Simulation summary

Compound	Space group	System	Method	Remark	Result
slab model of the orthorhombic Pca21 Hf0.5Zr0.5O2 (001) surface (free-standing, 6 cation layers)	-	polar axis c, Hf and Zr in alternate planes, at +1.5% biaxial strain, bare, faces named by its polarization as cut	r²SCAN+rVV10	not checked against measurements; the film left that phase as it relaxed, and what it became depends on the search	average bond length d_avg of O coordinated to 3 metal atoms at the surface with positive polarization charge 2.05 Å; mean Bader partial charge on oxygen atoms bridging 3 cations at the face toward which the polarization points -1.28 e
O at the Σ5 (310)[001] symmetric tilt grain boundary in fcc Al	-	interstitial, 3.96 solute atoms per nm²	r²SCAN + Landauer transport	this method missed its lab check on pure metals' clean boundaries; may not be converged	solute-induced increase in specific grain boundary resistance 0.327 fΩ m²; areal resistance 0.673 fΩ m²; mean probability of electron backscattering at the interface 49.1 %; Landauer G/A 0.7307 ×10¹⁵ S/m²
amorphous In-Ga-Zn-O (In:Ga:Zn = 1:1:4)	-	Zn atom (bonded to 5 O at 1.91 to 2.46 Å), defect-free, quenched sample 6	HSE06 on r²SCAN geometries	such values missed their lab check; a learned potential made the glass	C_Q(⁶⁷Zn) 21.3 MHz
CuBe	Pm-3m	in tension along [111], other stresses relaxed	RPBE	-	true stress σ at a tensile strain of 1% 2.63 GPa; true stress σ at a tensile strain of 2.5% 6.17 GPa; true stress σ at a tensile strain of 5% 11.0 GPa; true stress σ at a tensile strain of 7.5% 14.7 GPa; true stress σ at a tensile strain of 10% 17.6 GPa
amorphous Al2O3 on amorphous InGaZn4O7	-	O atom (bonded to 3 Zn at 1.88 to 2.00 Å and 1 Sn at 2.24 Å; bonded to the added Sn; 6.1 Å into the amorphous InGaZn4O7 from the other interface) at Sn on Zn's site with added H (charge +1; 6.2 Å into the amorphous InGaZn4O7 from the interface) in a stack	HSE06 ΔSCF	atoms' shifts narrowly missed their lab check; one small model of the interface; includes a wider rearrangement of the stack	O 1s BE shift (reference: mean peak position inside the amorphous InGaZn4O7, defect absent) 0.63 eV
zincblende zinc(II) selenide	F-43m	As replacing Se, charge -1, no free-carrier scattering, 1e20 defects/cm³	HSE06 (partly with r²SCAN force constants) + T-matrix and Boltzmann transport	the same calculation in r2SCAN missed its lab check on dopants that give free carriers; the defect's scattering is probably a little low; the change in the bonds probably reaches beyond the atoms calculated	phonon thermal conductivity at 200 K 25.9 W/m-K; phonon thermal conductivity at 400 K 12.0 W/m-K; phonon thermal conductivity at 600 K 7.36 W/m-K
bare (10-10) face of beta-Si3N4	-	C atom (in C2H3O2; bonded to 2 O and C) of reacted acetic acid (split into C2H3O2 (on Si) and H (on N)), coverage 0.76 per nm²	r²SCAN on r²SCAN+rVV10 geometries	other products may be lower	atoms-in-molecules (AIM) charge on C in the ground state 1.57 e
hydroxylated wurtzite ZnO(0001) slab carrying 5.6 bridging OH groups per square nanometer	-	band of the antisymmetric Si-C stretch of CH3 bonded to Si (mixed with the rock of CH3 bonded to Si; 2 modes per cell) at the reacting site after the step O-H* + SiMe3(NMe2) → O-SiMe3* + HNMe2, 1.1 nm² cell	GGA-PBEsol	such values missed their lab check in r2SCAN+rVV10; the slab has an unscreened polarization field; the product may have lower forms	intensity-weighted ⟨ν̃_harm⟩ 644 cm^-1
Si(100) 2×1 with both atoms of every dimer bearing one Br	-	etch step (*Si)2SiBr2 + F(g) → (*Si)SiBr2F + *Si• (F• breaking the Si-Si back bond; once the site has reacted with 1 Br2), 1.18 nm² cell	rev-vdW-DF2//r²SCAN+rVV10	not checked against measurements; includes the strain of a crowded layer; one ligand starts as a bridge to another atom; other bonds change too	energy of reaction at the most stable site found, referenced to the separated reactants -4.73 eV
dipalladium silicide	P-62m	Os replacing Si, the lowest of the inequivalent sites	r²SCAN	-	net Bader charge of osmium -0.23 e; local magnetic moment on Os 0.91 μ_B; relaxation volume 11.2 Å3; nearest Os–Si separation 2.50 Å; nearest Os–Pd separation 2.53 Å
zincblende cadmium(II) telluride	F-43m	Os replacing Cd, net spin 2 μB at charge 0 and 3 μB at charge -1	r²SCAN	the spin is unsure	configuration coordinate displacement ΔQ for the 0/-1 transition 4.42 amu^½ Å; maximum ionic displacement between the 0 and -1 charge states 0.14 Å
bare β-Ga2O3(010)	-	ordered monolayer of the thiol C12H26S (R-SH → RS* + H*, R = dodecyl, H* on a surface anion), 4.37 molecules per nm², 3 per cell	rev-vdW-DF2	not checked against measurements; the uncoated surface has a lower, rebuilt form; includes a rearrangement of the surface	reaction energy per molecule relative to the uncoated surface and gas-phase molecules (negative = favorable) -2.89 eV; monolayer formation energy per unit area from the uncoated surface and the gas (negative if favourable) -12.6 eV/nm²
OH-terminated 4H-SiC(0001), one OH per outermost Si atom	-	ordered monolayer of the silanetriol C6H3F5O3Si (O-H* + R-Si(OH)3 → O-Si(OH)2R* + H2O, R = pentafluorophenyl), 3.05 molecules per nm², 1 per cell	rev-vdW-DF2	this kind of calculation missed its lab check; on the hexagonally stacked one of this polytype's two terraces; such changes were mostly too negative; the silanes aren't cross-linked; the uncoated slab has two close forms, which differ in work function	ΔΦ (vacuum level shift, no band bending) 0.82 eV
wet-etch cleavage of the Si-C bond of SiF3-C6H5 by F⁻ in water (cluster stand-in for an as-deposited or plasma-exposed low-k film)	-	3 further explicit waters, etchant at 1 mol/L, associative path	B3LYP-D4/C-PCM	this method missed its lab check	ΔG at 25 °C from the lower to the upper of the two points defining the ωB97M-V barrier 126.2 kJ mol⁻¹
clean Pd(111)	-	surface Pd atom (bonded to 9 Pd, and to C of the adsorbate; 0.1 Å above the adsorbate-free surface's top heavy atom; one of 4 alike) beside the adsorbed product of the step CoCp(CO)2 → Co(C5H5)(CO)* + CO*, coverage 0.95 per nm²	PBEsol ΔSCF on r²SCAN+rVV10 geometries	its lab check passed, but had no case like this; may be in another magnetic state; the product may have lower forms	Pd 3d5/2 core-level binding energy relative to EF (calibrated against one experimental peak) 335.45 eV; Pd 3d5/2 core-level shift with respect to the substrate line 0.36 eV
rutile magnesium difluoride	P42/mnm	Ir replacing Mg, in the growth that favours it most, with chemical potentials relative to the elements of 0 eV for Ir and -7.32 eV for Mg	r²SCAN with HSE06 band edges	not checked against measurements	E_form at the VBM (q = +1) -3.17 eV; E_form at the VBM (q = 0) 2.45 eV; E_form at the VBM (q = -1) 9.96 eV; E_form at the VBM (q = -2) 18.55 eV; defect formation energy with EF halfway between the VBM and CBM 1.56 eV
bulk solid PdCl2	Pnnm	etch reaction PdCl2(s) + 2 NMe3(g) → PdCl2(NMe3)2(g)	RPBE//r²SCAN+rVV10	only r2SCAN+rVV10 has a lab check's verdict	overall reaction energy, normalized per atom removed -0.72 eV
ZrSiO4 glass	-	one Kr atom, at one cell's lowest site, centred 2.41 Å from the nearest atom of the undisturbed glass, closest contact Kr to O 2.69 Å, at rest	r²SCAN+rVV10	a learned potential made the glass	highest harmonic frequency of the guest (host atoms fixed) 170 cm^-1; 2nd highest guest harmonic frequency in the frozen-host approximation 120 cm^-1; ω_harm of the guest (3rd highest mode, fixed host) 80 cm^-1
α-aluminium oxide	R-3c	defect pair of Mg replacing Al and C replacing Al, charge -1, C1 symmetry	RPBE at r²SCAN's lattice	-	average C–O bond length over 3 bonds to the defect C 1.405 Å
gas-phase reaction GaCl3(py) → GaCl3 + pyridine	-	py: pyridine	a collision-limit estimate on ωB97M(2)//PBE0-D3(BJ)	not checked against measurements	common logarithm of an upper bound on the high-pressure-limit rate constant in s⁻¹ at 200 °C 1.8
TiSi2	Cmcm	Sn migration by the vacancy mechanism, on Si's site, paired with a vacancy of Si, axes a < c < b	RPBE on r²SCAN geometries	not checked against measurements; activation energies built on it missed their lab check	migration energy along [100] 0.79 eV; upper limit of the migration energy within the (010) plane 0.80 eV; upper-bound activation energy for migration in three dimensions 2.23 eV; highest saddle-point energy for solute jumps, relative to the most stable solute–vacancy pair 0.29 eV
AlN:P (P63mc, [P] = 1.3×10²¹ cm⁻³, 2.78% of N sites)	-	periodic array of neutral dopants, at the undoped r2SCAN lattice, no spin-orbit coupling	TASK on r²SCAN geometries	not checked against measurements	folding-corrected conduction band slope dE/dk relative to the undoped band's, at the energy one electron per dopant would fill up to 0.95; Bloch character of the unfolded conduction band at the filling level for one electron per dopant atom 82 %; P contribution to the conduction band at the energy reached by filling it with one electron per dopant 3.3 %; fraction of the conduction band on the replaced host atom prior to doping, at the filling level for one electron per dopant 1.0 %
hafnium monocarbide	Fm-3m	Re replacing Hf	RPBE on r²SCAN geometries	not checked against measurements	Re impurity formation energy, referenced to bulk Re and bulk Hf 3.10 eV
gas-phase reaction Hf(CH3O)(MeCp)2(CH3) + Si(NH2)4 → Hf(CH3O)(MeCp)(CH3)(NH2) + Si(NH2)3(cyclo[C(CH3)CHCHCHCH])	-	second reactant: a molecular model of an amino group; surface modeled: silicon nitride	transition-state theory with Eckart tunneling on r²SCAN-D4//ωB97X-D3(BJ)	not checked against measurements; another of the model's groups binds in the highest saddle, which may lie too low	common logarithm of the high-pressure limiting rate coefficient in cm³ molecule⁻¹ s⁻¹ at 100 °C -33.8; common logarithm of the high-pressure limiting rate coefficient in cm³ molecule⁻¹ s⁻¹ at 200 °C -30.3; common logarithm of the high-pressure limiting rate coefficient in cm³ molecule⁻¹ s⁻¹ at 300 °C -28.0; common logarithm of the high-pressure limiting rate coefficient in cm³ molecule⁻¹ s⁻¹ at 400 °C -26.4